DFT results

Within DD-PBE0 on HSE06 geometries, a defect pair of substitutional Al on the Si site and an O monovacancy in α-quartz SiO₂ (P3₂21) (charge 0, spin 1/2, about C1 symmetry, nucleus: O with 1 Si at 1.60 Å and 1 Al at 1.69 Å, 3.93 Å from the atom with the most spin) (remark: this charge is never the stable one) is found to have an isotropic ¹⁷O hyperfine coupling a of -13.8 MHz, an axial ¹⁷O hyperfine coupling b (A∥ = a + 2b) of -2.16 MHz, a quadrupole coupling eQVzz/h of ¹⁷O of -4.09 MHz and a net spin on the atom (in its Voronoi cell) of 0.016 electrons.
Within r2SCAN on HSE06 geometries, a vacancy of Hf next to a vacancy of O in monoclinic HfO2 (P21/c) (charge -1, spin 1/2, on the O site with 3 Hf at a mean 2.08 Å, about C1 symmetry, nucleus: O with 2 Hf at 1.93 to 1.98 Å, 2.79 Å from the atom with the most spin) (remark: this charge is never the stable one; in a test radical the isotropic part was over 25% off the all-electron value) is found to have an isotropic ¹⁷O hyperfine coupling a of -14.1 MHz and an axial ¹⁷O hyperfine coupling b (A∥ = a + 2b) of -8.09 MHz.
Within r2SCAN on HSE06 geometries, a vacancy of O in theta-Al2O3 (C2/m) (charge +1, spin 1/2, on the O site with 3 Al at a mean 1.83 Å, about Cs symmetry, nucleus: O with 3 Al at 1.76 to 1.89 Å, 3.45 Å from the atom with the most spin, mean of 2 alike) (remark: this charge is never the stable one; in a test radical the isotropic part was over 25% off the all-electron value) is found to have an isotropic ¹⁷O hyperfine coupling a of -10.7 MHz and an axial ¹⁷O hyperfine coupling b (A∥ = a + 2b) of -2.41 MHz.
Within hybrid DFT (HSE06), substitutional Fe on the Zn site in ZnO (charge +1, spin 5/2, about C3v symmetry, nucleus: O with 4 Zn at 1.96 to 2.00 Å, 3.21 Å from the atom with the most spin) is found to have an isotropic ¹⁷O hyperfine coupling a of 0.49 MHz, an axial ¹⁷O hyperfine coupling b (A∥ = a + 2b) of -0.27 MHz, a quadrupole coupling eQVzz/h of ¹⁷O of 0.19 MHz, a field-gradient asymmetry η of 0.00, a net spin on the atom (in its Voronoi cell) of -0.001 electrons and a net p spin on the atom (in its PAW sphere) of -0.001 electrons.
Within r2SCAN on HSE06 geometries, substitutional Fe on the Hf site in ordered Hf₀.₅Zr₀.₅O₂ (Pc) (polar orthorhombic phase, Hf and Zr in alternate (001) planes, charge -1, spin 5/2, about C1 symmetry, nucleus: O with 1 Fe at 2.10 Å, 2 Zr at 2.13 to 2.29 Å and 1 Hf at 2.23 Å, 2.1 Å from the atom with the most spin) (remark: in a test radical the isotropic part was over 25% off the all-electron value) is found to have an isotropic ¹⁷O hyperfine coupling a of -10.6 MHz and an axial ¹⁷O hyperfine coupling b (A∥ = a + 2b) of -2.48 MHz.